Simulation summary

ZnTl3AsSe4 (P1), +1% biaxial strain in the (001) plane by HSE06 => first-shell Tl bond distance (max.) 2.719 Å, out-of-plane strain ε⊥ for the (001) orientation -0.642 %